First-principles data

Within DD-RSH-CAM, an interstitial Ni atom in h-BN (#194) (remark: a lower state may be missing; less sure for a partly filled d or f shell; this method missed its lab check) is found to have a transition level above valence band (+2/+1) of 2.27 eV, a transition level below conduction band (+2/+1) of 4.46 eV, a transition level above valence band (+1/0) of 5.27 eV, a transition level below conduction band (+1/0) of 1.46 eV, a transition level above valence band (0/-2) of 6.24 eV and a transition level below conduction band (0/-2) of 0.49 eV.

Within r2SCAN+rVV10, monoclinic (P21/c) HfO2 with Be on 3.12% of the cation sites and compensating vacancies on 1.56% of the O sites (clamped to the polar phase's (111) plane at +2% biaxial strain, in its own lowest orientation, one quasi-random Hf31BeO63 cell) (remark: not checked against measurements) is found to have a mean static permittivity (at fixed strain) of 18.3, a static permittivity normal to the film (at fixed strain, with its long axis at about 55° to the film's normal, its twofold axis at about 55° to the film's normal and the normal within its obtuse angle) of 18.6, a mean optical permittivity of 4.64, a lowest principal static permittivity (at fixed strain) of 16.3, a middle principal static permittivity (at fixed strain) of 18.9 and a highest principal static permittivity (at fixed strain) of 19.9.

The reaction [C4H7O]* + Hf(NMe2)4 → NMe2* + [C4H7O]Hf(NMe2)3* (Hf(NMe2)4 = tetrakis(dimethylamido)hafnium) at a full inhibitor layer of butanal (bound by butanal → C4H7O* + ½ H2; 4.0 per nm²), less one molecule per cell, on bare tungsten(110) (1.48 nm² periodic slab, gas held at 10 Pa) was studied in transition-state theory on rev-vdW-DF2//r2SCAN+rVV10 (remark: not checked against measurements; the product can fall back, so it assumes a further step that takes 1 s; with estimated vibrations), where its log10 of the net rate per site in s⁻¹, ignoring competing reactions (150 °C) equals -13.7, its log10 of the net rate per site in s⁻¹, ignoring competing reactions (250 °C) equals -13.4 and its log10 of the net rate per site in s⁻¹, ignoring competing reactions (350 °C) equals -14.4.

the gas-phase ion-pair formation e⁻ + HCl → Cl⁻ + H⁺ + e⁻ was studied in PBE0-D3(BJ)//ωB97X-D3(BJ) (remark: not checked against measurements), where its thermochemical threshold energy at 0 K equals 14.42 eV.

A Cl atom (bonded to Al and 2 Ru of the surface; one of 2 alike) of reacted SnCl4 (split into Cl2Sn (on Ru) and 2 × Cl (on Al and Ru)) on pristine RuAl (110) facet (surface concentration Γ = 1.00 nm⁻²) was studied in RPBE ΔSCF on r2SCAN+rVV10 geometries (remark: not checked against measurements; other products may be lower), where its core-level Cl 2p3/2 binding-energy shift (relative to Cl bonded to Sn in gaseous SnCl4, after adding the adsorbate-free surface's work function) equals -2.68 eV.

Within r2SCAN + T-matrix and Boltzmann transport, Er replacing C in 4H-SiC (4H structure, erbium relaxes away from the quasi-cubic carbon site to resemble an interstitial next to a vacancy, net charge +3, 1 × 10^20 defects/cm^3, ignoring scattering by free carriers, mean over all directions) (remark: this method missed its lab check on dopants that give free carriers; the defect's scattering is probably a little low) is found to have a lattice thermal conductivity at 300 K (with only the defect's force-constant change) of 176 W/(m K).

Interstitial Zn in Cu2O (Pn-3m) was studied in G0W0 from r2SCAN + r2SCAN relaxation energies (remark: a lower state may be missing; the guest may have taken a host atom's site; spin-orbit coupling matters here, and is left out; not converged with the cell's size; not checked against measurements), where its transition level above valence band (+2/+1) equals 0.34 eV.

Within B2GP-PLYP-D3(BJ)//ωB97X-D3(BJ), gaseous MoCl2(OMe)⁺ (triplet, cation of: dichloro(methoxo)molybdenum) (remark: the singlet is spin-contaminated, so the true gap is probably about twice this) is found to have an electronic energy of the singlet relative to the triplet of 0.26 eV.

The reaction SiCl2(g) + H* → SiHCl2* (insertion in a surface bond) at a surface Ge atom next to Ge on H/Si(001)-(2×1) (2.36 nm² slab cell) was studied in r2SCAN+rVV10, where its zero-point correction to the activation barrier (from the adsorbed state) equals -0.02 eV, its zero-point correction to the transition-state energy (relative to the separated reactants) equals 0.00 eV, its zero-point correction to the adsorption energy before reaction equals 0.02 eV and its zero-point correction to the reaction energy (from the separated reactants to the product) equals 0.08 eV.

the gas-phase reaction V(OMe)4 → V(OMe)3 + OMe was studied in a collision-limit estimate on ωB97M(2)//PBE0-D3(BJ) (remark: not checked against measurements), where its log10 of an upper bound on the high-pressure rate constant in s⁻¹ (200 °C) equals -19.6, its log10 of an upper bound on the high-pressure rate constant in s⁻¹ (300 °C) equals -12.8 and its log10 of an upper bound on the high-pressure rate constant in s⁻¹ (400 °C) equals -8.0.

the gas-phase dissociative electron attachment e⁻ + SnCl2(NH2) → SnCl2 + NH2⁻ was studied in CCSD(T)//ωB97X-D3(BJ) (remark: not checked against measurements), where its thermochemical threshold energy at 0 K equals 0.51 eV.

A Ga atom (neighbours O at 1.77, 1.86, 1.86 and 1.88 Å; nearest metal Ga at 3.02 Å) in amorphous InGaZnO4 of low density (5.53 g/cm³) (defect-free, quenched sample 7) was studied in HSE06 ΔSCF on r2SCAN geometries (remark: not checked against measurements; a learned potential made the glass), where its core-level Ga 2p binding-energy shift (relative to its element's mean in the defect-free film) equals -0.18 eV.

Within DFT (r2SCAN), an O atom (bonded to 4 Zn; 2.83 Å from the defect) at an O vacancy holding two H (charge 0; as two H on metals; the missing O was bonded to 2 Ga and 1 Zn; nearest metals Zn at 1.9 Å, Ga at 1.9 Å, Ga at 2.1 Å, Ga at 3.0 Å and Ga at 3.1 Å) in In-Ga-Zn oxide (amorphous, 1:1:4 metal atomic ratio) (remark: such values missed their lab check; a learned potential made the glass; includes a lasting rearrangement of the glass; the sign means little, as η is near 1) is found to have a quadrupole coupling C_Q of ¹⁷O of -1.22 MHz and a field-gradient asymmetry η of 0.95.

GeH₄-adsorbed hydroxylated bixbyite Y₂O₃ (111) surface, 3.1 bridging OH groups/nm² (non-dissociative adsorption, θ = 0.52 nm⁻²) was studied in rev-vdW-DF2//r2SCAN+rVV10 (remark: not checked against measurements), where its adsorption energy (negative if bound) equals -0.33 eV.

The (11-21) surface of Ni2Al3 (P-3m1) (outer planes as cut: Ni/Al/Ni/Al at depths of 0.0/0.3/0.5/0.9 Å, axes: 4.0 × 4.0 × 4.9 Å) was studied in optB88-vdW//rev-vdW-DF2 (remark: not checked against measurements), where its surface energy (at mid-range chemical potentials) equals 2.37 J/m².

Within scalar-relativistic PBE0, the Rh–Pt pair (neutral atoms, isolated) (lowest-energy electronic solution found, vs. two non-interacting atoms) (remark: not checked against measurements; lacks spin-orbit coupling, which matters here) is found to have an interaction energy (1.8 Å apart) of 2.081 eV, an interaction energy (2 Å apart) of -1.644 eV and an interaction energy (2.2 Å apart) of -2.586 eV.

Within DFT (r2SCAN), an O atom (bonded to 1 In and 3 Zn; 2.57 Å from the defect) at an O vacancy holding one H (charge +1; as H on metal; the missing O was bonded to 1 In and 3 Zn; nearest metals Zn at 1.9 Å, Zn at 2.0 Å, In at 2.4 Å, Zn at 2.8 Å and Zn at 3.1 Å) in amorphous oxide of In and Zn in the atomic ratio 1:5 (remark: not checked against measurements; a learned potential made the glass; without the cell's charged background, about 0.2 eV higher per unit of positive charge; with the core hole its sign may differ) is found to have an initial-state O 1s binding-energy shift (relative to its element's mean in the defect-free film) of 0.38 eV and an initial-state O 1s binding-energy shift (relative to the same atom without the defect) of 0.30 eV.

Within BEEF-vdW on rescaled rev-vdW-DF2 geometries, one O atom filling a single Nb vacancy 4.1 Å beneath the Si-terminated (101̄2) facet of NbSi₂ (O does not stay on-site when relaxed) (remark: the same calculation in rev-vdW-DF2 missed its lab check on pure metals) is found to have a substitution energy (O taken from gaseous H2O minus H2, Nb returned to solid Nb) of 4.39 eV.

Within rev-vdW-DF2, AlCl₃I adsorbed on the Al-terminated θ-CuAl₂(001) surface (remark: this method missed its lab check; some starts fell apart, so it may be short-lived) is found to have a formation energy (against Al(s), HCl(g), HI(g) and H2(g)) of -6.38 eV.

Within r2SCAN-D4//ωB97X-D3(BJ), the gas-phase electron-impact dissociative ionization e + CCl₃Br → CCl₂Br⁺ + Cl + 2e is found to have a thermochemical threshold energy at 0 K of 10.66 eV.

O_i point defect near the interface of a-SiO₂ on a-InGaZnO₄ (2.9 Å into the amorphous InGaZnO4 from interface 2, bonded to 2 O + 1 Zn at charge +2, bonded to 1 In + 1 Si + 2 Zn at charge -2) was studied in hybrid DFT (HSE06) (remark: one site in one model; its depth differs with its charge; this method missed its lab check), where its transition level above valence band of amorphous InGaZnO4 (+1/0) equals 1.15 eV, its transition level below conduction band of amorphous InGaZnO4 (+1/0) equals 1.47 eV, its transition level above valence band of amorphous SiO2 (+1/0) equals 2.32 eV and its transition level below conduction band of amorphous SiO2 (+1/0) equals 5.15 eV.

Rh₃Bi₂S₂ (#12) (r²SCAN geometry, cell setting with c < b < a) was studied in PBEsol + Boltzmann transport with a constant mean free path (remark: not checked against measurements), where its transverse orbital magnetoresistance Δρ/ρ (averaged over three axes, with field times mean free path at 100 T nm) equals 1.2 %, its transverse orbital magnetoresistance Δρ/ρ (averaged over three axes, with field times mean free path at 1000 T nm) equals 43 %, its longitudinal orbital magnetoresistance Δρ/ρ (averaged over three axes, with field times mean free path at 100 T nm) equals 0.46 % and its longitudinal orbital magnetoresistance Δρ/ρ (averaged over three axes, with field times mean free path at 1000 T nm) equals 13 %.

free-standing GaTe monolayer with an H adatom was studied in hybrid DFT (HSE06), where its most stable charge with Fermi level in mid gap equals 1 e, its highest stable charge equals 1 e and its lowest stable charge equals -1 e.

An O atom (bonded to 3 Hf at 1.98 to 2.15 Å; 6.2 Å into the amorphous HfO2 from the interface) in a stack of HfO₂/Ge(001) was studied in HSE06 ΔSCF (remark: atoms' shifts narrowly missed their lab check; one small model of the interface), where its core-level O 1s binding-energy shift (relative to the mean line inside the amorphous HfO2) equals -0.04 eV.

Within HISS, an interfacial Si dangling bond (C₃ back-bonds) at nitrided SiO₂ on polar 4H-SiC (0.7 Å into the 4H-SiC from interface 1, the Si face, (0001), of 4H-SiC against nitrided SiO2, total charge 0, reaction: Si• + H2 → Si-H + H) (remark: one path at one site in one model; the end is hardly a minimum; the same calculation in HSE06 missed its lab check) is found to have an energy of the final state relative to the neutral dangling bond alone and H2 in the gas of 0.75 eV.

the reaction Mo((CH3)3CN)2(N(CH3)2)2* + O* → Mo((CH3)3CN)2(CH3NCH2)(N(CH3)2)* + OH* on Mo(321) was studied in RPBE//rev-vdW-DF2 (remark: only an estimate, as no saddle converged), where its activation barrier from the separately adsorbed reactants equals 1.50 eV.

the gas-phase reaction ZnF2 → ZnF + F was studied in r2SCAN+rVV10//PBE0-D3(BJ), where its reaction enthalpy at 298 K equals 497.6 kJ/mol.

The reaction O-H* + SiMe3(NMe2) → O-SiMe3* + HNMe2 (first ligand exchange) on α-quartz SiO2(0001) with 9.7 geminal silanols per nm² (1.44 nm² slab cell) was studied in HSE06-D3(BJ)//r2SCAN+rVV10 (remark: not checked against measurements), where its adsorption energy before reaction (negative if bound) equals -0.78 eV, its reaction energy (from the separated reactants to the separated products) equals -0.87 eV, its reaction energy (from the separated reactants to the adsorbed products, before desorption) equals -1.21 eV and its desorption energy of the gaseous product equals 0.33 eV.

the Si vacancy on Si-terminated MnP-type RhSi(001) (ideal cut, lowest-energy termination) was studied in DFT (PBEsol) (remark: not checked against measurements; this ideal face wouldn't be stable in equilibrium), where its effective formation energy (against the bulk, stoichiometric crystal at 300 °C) equals -0.24 eV.

an isolated slab with 6 metal-atom layers built from bulk ferroelectric Pca21 HfO₂ in the (001) orientation (polar axis c, in-plane lattice relaxed, with areas as cut, with 1 × (OH⁻ added on the positive face and H⁺ added on the negative face) per 26 Å² cell) was studied in one-shot HSE06 on r2SCAN+rVV10 orbitals and geometries (remark: not checked against measurements; rough, as the bare film leaves this phase), where its energy change from the bare film (per pair of charges put on the faces, taking up H2O, negative if favorable) equals 0.300 eV.

the gas-phase dissociation ZrCpH3 → ZrH3 + Cp was studied in r2SCAN-D4//ωB97X-D3(BJ) (remark: not checked against measurements), where its bond dissociation energy at 0 K equals 4.51 eV.

F-43m SiGe containing 8.7×10²⁰ cm⁻³ of Sn_Ge defects (3.7% of Ge sites) (ordered alloy supercell, periodic charge-neutral doping, pristine r2SCAN lattice constants, SOC not included) was studied in TASK on r2SCAN geometries (remark: not checked against measurements), where its number of free carriers per dopant in the host's bands equals 0.00.